When InMn$_2$Hf$_3$ (Cmmm) is calculated with optPBE-vdW, the elastic Debye temperature θ$_D$ is 277.3 K.

When MoV2TaC4 (R3m) is calculated with DFT-PBEsol, the elastic modulus C$_{33}$ is 564.9 GPa, the elastic modulus C$_{44}$ is 235.5 GPa, the Poisson's ratio from the Hill-averaged bulk and shear moduli is 0.239, the aggregate compressional wave velocity V$_P$ is 8.153 km/s, the S-wave velocity of the polycrystalline material is 4.777 km/s and the elastic Debye temperature θ$_D$ is 739.8 K.

When BiTaO$_5$ (C2/c) (constrained to the VBiO$_5$ lattice) is calculated with DFT-PBEsol (remark: doubtful), the static ε$_r$ is 10.5.

We ran DFT-PBEsol on Ba$_4$H$_4$At$_3$I (I4mm) and found that its minimum optical phonon frequency ω$_{min}$ at the Γ point (imaginary modes negative) is 48.68 cm^-1, its orientationally averaged electronic relative permittivity ε$_r$,∞ is 5.269, its long-wavelength refractive index n$_∞$ averaged over polarisation directions is 2.296 and its birefringence Δn (n$_e$ − n$_o$) is 0.023.